Formula & System & Method & Remark & O K-edge XANES peak height (absolute cross section, peak 1 of 3) [Mb] & O K-edge absorption cross section at the 2nd of 3 peaks [Mb] & O K-edge absorption cross section at the 3rd of 3 peaks [Mb] \\
\hline
low-density a-InGaZnO$_4$ (ρ = 5.53 g/cm³) & O atom (neighbours Ga at 1.82 Å (which has 4 O), In at 2.04 Å (5 O), In at 2.26 Å (4 O); 3.21 Å from the defect) at an O vacancy (charge 0; the missing O was bonded to 2 In and 1 Ga; nearest metals In at 1.9 Å, In at 2.0 Å, Ga at 2.9 Å, Zn at 3.9 Å and Zn at 4.0 Å), broadened by 1 eV, energy scale aligned to the experimental peak of ZnO & r²SCAN with a full core hole & not checked against measurements; a learned potential made the glass & 0.91 & 0.86 & 0.38 \\